Computed values

At the r²SCAN+rVV10 level, Li on the Sc site (Li_Sc) (site 1 of 2) in Sc2S3 (No. 70) (substituted fraction x = 1/16) (remark: doubtful: the moment doesn't fit the electron count, so bands are partly filled on this k-mesh) shows a total spin moment per cell of 1.268 Bohr magnetons and a largest on-site spin moment of 0.246 Bohr magnetons.
According to r²SCAN+D3(BJ), Ca on the Zr site (Ca_Zr) in ferroelectric orthorhombic ZrO2 (substituted fraction x = 1/8) has a total spin moment per cell of 2 Bohr magnetons and a largest on-site spin moment of 0.504 Bohr magnetons.